Computed values

Compound  Symmetry  Method  Result  experiment
antimony trifluoride (SbF₃)  P6₃  r2SCAN+rVV10  maximum zone-center phonon frequency without the nonanalytic correction 558 cm-1; position of the strongest Raman peak between 120 and 400 cm⁻¹ 214 cm-1; differential Raman cross-section per unit volume of the most intense peak between 120 and 400 cm⁻¹ 68.3 10⁻⁹ per cm and steradian; total Raman scattering efficiency in the 120–400 cm⁻¹ range (excluding LO modes) 167.5 10⁻⁹ per cm and steradian; Raman area ratio A_peak/A_total (strongest peak within 120–400 cm⁻¹ over full spectrum) 15 %  -
NaCaCu₂Ge₂ (sodium calcium copper germanide)  P-3m1  r2SCAN  V/N 18 A^3/atom  -
Ba2(O2)F2  C2/m  r2SCAN  magnetic moment 0.0 Bohr magnetons per atom  -
SrS₄O₁₃  C2/c  r2SCAN+rVV10  enthalpy of formation -1.6 eV atom⁻¹  -
CsLuO₂ (cesium lutetium oxide)  P6₃/mmc  HSE06  calculated smallest valence-to-conduction band separation at the same k-point 4.44 eV; mass density 7.97 g/cm3; energy above the convex hull of competing phases 12 meV per atom  CsLuO2 (phase not stated): density = 7.8 g/cm³
antimony pentachloride (SbCl₅)  Pmmn  rev-vdW-DF2  mass density 2.65 g/cm3  -
PbI2  Pnnm  a fit to the RPA's screening (on r2SCAN's bands)  reciprocal screening length 1.09 Å⁻¹  -
Na2HfF6  C2/c  r2SCAN  V/N 12 A^3/atom  -